Computed values

We ran GGA-PBE on a (1 0 0) slab of ordered W₀.₅Mo₀.₅Si₂ (Cmmm, no. 65) (film 4.6 angstroms in thickness) and found that its workfunction is 4.3 eV.
When a (0001) slab of Au₃In₂Ga₄ (P3̄m1, no. 164) (film 10.8 angstroms in thickness) is calculated with PBE+D3(BJ), the workfunction is 4.0 eV.
When a (101̄0) slab of TiCrP (P6̄2m, no. 189) (film 22.2 angstroms in thickness) is calculated with GGA-PBE (remark: doubtful), the workfunction is 4.0 eV.
When a sheet of AuBiAsBr (R3m) (1 layer) is calculated with PBE+D3(BJ) (remark: doubtful), the workfunction is 5.2 eV.
We ran GGA-PBE on a (1 1 0) slab of L21 MnNi₂Ge (film 6.2 angstroms in thickness) and found that its workfunction is 4.6 eV.
When a (1 0 0) slab of ThPt₂Si₂ (P4/nmm, no. 129) (film 6.4 angstroms in thickness) is calculated with r2SCAN+SOC, the workfunction is 4.2 eV.
When the (100) surface of TiVSi2 (Immm) (5.1 Å film) is calculated with RPBE, the workfunction is 4.0 eV.
When a (0001) slab of Ir₃Pt (P6₃/mmc, no. 194) (film 4.5 angstroms in thickness) is calculated with r2SCAN meta-GGA, the workfunction is 5.5 eV.
We ran r2SCAN meta-GGA on a two-dimensional structure of TaSn₂S₅Se and found that its workfunction is 5.8 eV.
When the (100) surface of HfWO4 (Cmmm) (10.2 Å film) is calculated with r2SCAN meta-GGA, the workfunction is 4.7 eV.
When a (1 0 0) slab of niobium diarsenide (C2/m, no. 12) (film 16.3 angstroms in thickness) is calculated with GGA-PBEsol, the workfunction is 4.7 eV.
We ran GGA-PBEsol on a (0 1 0) slab of TiNbMo₂ (Imm2, no. 44) (film 6.7 angstroms in thickness) and found that its workfunction is 4.2 eV.
When the (001) surface of ZrTiSi4 (P2/c) (6.4 Å film) is calculated with GGA-PBEsol, the workfunction is 4.2 eV.
We ran optB86b-vdW on a two-dimensional structure of ZrSnS₂Se₂ (Pm, no. 6) (2 monolayers) (remark: doubtful) and found that its workfunction is 6.2 eV.
When a (1 0 0) slab of Ru₂NiAl₃ (Cmmm, no. 65) (film 8.2 angstroms in thickness) is calculated with GGA-PBE, the workfunction is 4.9 eV.
When the (100) surface of WMoN2 (Pnnm) (7.4 Å film) is calculated with GGA-PBEsol, the workfunction is 4.5 eV.